Q: What does r2SCAN meta-GGA give for Ti4InAlN2 (space group P-3m1)?
A: The density is 5.48 g/cm^3, the formation energy ΔEcp relative to the most competing phases is 6 meV per atom, the energy of cohesion is 5.53 eV atom⁻¹ and the total density of states (TDOS) at EF is 0.45 per eV per atom.

Task: estimate the DD-RSH-CAM with spin-orbit coupling result for Ag₂CdSiTe₄ (space group I-42m, tetragonal).
Answer: theoretical Eg 1.09 eV